Q: What does r2SCAN give for monoclinic CoPd3Se [P2_1]?
A: The energy of formation is -0.04 eV/atom.

Task: estimate the r2SCAN result for Cu4Hf3O8 [R-3m] (no spin).
Answer: energy of formation -2.29 eV/atom

Task: estimate the r2SCAN+rVV10 result for GaReI6 [P-1].
Answer: largest atomic moment 0.50 μB, magnetisation 0.00 T and lead of parallel spins over the best other order -56 meV per magnetic atom

Q: What does r2SCAN give for tetragonal BeCaSi [P4/nmm]?
A: The density is 2.35 g/cm³, the energy above competing phases is 78 meV/atom, the cohesive energy is 3.86 eV/atom and the states at Fermi level is 0.09 per eV per atom.

Q: What does r2SCAN+U give for monoclinic Fe17O24 [Pm]?
A: The largest atomic moment is 3.91 μB, the magnetisation is 0.00 T, the size of the spin polarisation at Fermi level is 0.00 % and the lead of parallel spins over the best other order is -218 meV per magnetic atom.

Task: estimate the HSE06 result for cubic AlO4V [F-43m].
Answer: volume 20.7 Å³/atom

Task: estimate the r2SCAN+rVV10 result for the (110) surface of Pb2TiO4 [P42/mbc].
Answer: ionization energy 4.60 eV

Q: What does r2SCAN give for orthorhombic Cs2CuNbS4 [Imm2]?
A: The volume is 31.1 Å³/atom.

Task: estimate the r2SCAN+rVV10 result for monoclinic Bi3GaSe6 [P2_1/m].
Answer: density 6.87 g/cm³

Task: estimate the r2SCAN+rVV10 result for cubic Br2Cd [Pa-3].
Answer: shear modulus 16 GPa and Young's modulus 42 GPa

Task: estimate the r2SCAN+rVV10 result for tetragonal Se5Y2Zn2 [I-4m2].
Answer: energy of formation -1.44 eV/atom

Task: estimate the r2SCAN+U result for monoclinic F2O4Ru2V [C2/m].
Answer: volume 11.0 Å³/atom

Q: What does PBEsol+DMFT at 600 K with a fixed double counting give for Ti3CrCo4Si4 [Pmc21]?
A: The magnetic ions' share of the states at the poorer edge of the gap by DMFT, taken as 0 if there is no gap or a wide band sets it is 0.00 %.

Task: estimate the r2SCAN result for hexagonal AlPtSr [P-6m2].
Answer: bulk modulus 64 GPa

Q: What does r2SCAN give for trigonal Au3O4V [P-3m1]?
A: The net moment is 0.00 μB/atom.

Q: What does r2SCAN give for rhombohedral GeMgN5Sc3 [R3m]?
A: The energy of formation is -1.40 eV/atom.